DFT results

r²SCAN-D4//ωB97X-D3(BJ) predicts that the gas-phase dissociation Ta(NEt)Cl3 → TaCl3 + NEt (remark: not checked against measurements; a ground state's spin is unsure) has a bond dissociation energy at 0 K of 6.04 eV. B2GP-PLYP-D3(BJ)//ωB97X-D3(BJ) predicts that the gas-phase dissociation POF3 → POF2 + F (remark: not checked against measurements) has a bond dissociation energy at 0 K of 5.97 eV. PBE0-D3(BJ)//ωB97X-D3(BJ) gives the gas-phase dissociation SbH2(NCO) → SbH(NCO) + H (remark: not checked against measurements) a bond dissociation energy at 0 K of 2.61 eV. PBE0-D3(BJ)//ωB97X-D3(BJ) gives the gas-phase dissociation SiMe(NMe2)2 → SiMe(NMe2) + NMe2 (remark: not checked against measurements) a bond dissociation energy at 0 K of 2.27 eV. B2GP-PLYP-D3(BJ)//ωB97X-D3(BJ) predicts that the gas-phase dissociation SnH2Ph → SnH2 + Ph (remark: not checked against measurements) has a bond dissociation energy at 0 K of 2.23 eV. CCSD(T)//ωB97X-D3(BJ) gives the gas-phase dissociation nBuNH2 → nBu + NH2 (parent molecule: butylamine) (remark: not checked against measurements) a bond dissociation energy at 0 K of 3.59 eV. PBE0-D3(BJ)//ωB97X-D3(BJ) gives the gas-phase dissociation Si(O)Me2 → SiMe2 + O (remark: not checked against measurements) a bond dissociation energy at 0 K of 6.48 eV. B2GP-PLYP-D3(BJ)//ωB97X-D3(BJ) predicts that bond scission in a free YCl3(PH3) molecule to form YCl3 and PH3 (remark: not checked against measurements) has a bond dissociation energy at 0 K of 0.97 eV. B2GP-PLYP-D3(BJ)//ωB97X-D3(BJ) predicts that the gas-phase dissociation SiS2 → SiS + S (remark: not checked against measurements) has a bond dissociation energy at 0 K of 3.41 eV. ωB97M-V//ωB97X-D3(BJ) predicts that gas-phase SeI3 fragmenting into SeI2 and atomic iodine (remark: not checked against measurements) has a bond dissociation energy at 0 K of 0.15 eV. B2GP-PLYP-D3(BJ)//ωB97X-D3(BJ) predicts that gas-phase BaH2 fragmenting into BaH and atomic hydrogen (remark: not checked against measurements) has a bond dissociation energy at 0 K of 2.27 eV. PBE0-D3(BJ)//ωB97X-D3(BJ) gives the gas-phase dissociation styrene → C8H7 (SMILES [CH]=Cc1ccccc1) + H (remark: not checked against measurements) a bond dissociation energy at 0 K of 4.58 eV. B2GP-PLYP-D3(BJ)//ωB97X-D3(BJ) gives the gas-phase dissociation CrO2H2 → Cr(O)H2 + O (remark: not checked against measurements; the double hybrid and the other functionals disagree; spin-contaminated) a bond dissociation energy at 0 K of 6.17 eV. r²SCAN-D4//ωB97X-D3(BJ) gives the gas-phase dissociation Mo(CO)4(PH3) → Mo(CO)4 + PH3 (remark: not checked against measurements) a bond dissociation energy at 0 K of 1.33 eV. B2GP-PLYP-D3(BJ)//ωB97X-D3(BJ) predicts that bond scission in a free CH2FCN molecule to form CH2F and CN (parent molecule: fluoroacetonitrile) (remark: not checked against measurements) has a bond dissociation energy at 0 K of 5.07 eV. r²SCAN-D4//ωB97X-D3(BJ) predicts that the gas-phase dissociation InMe2(SiH3) → InMe2 + SiH3 (remark: not checked against measurements) has a bond dissociation energy at 0 K of 2.46 eV.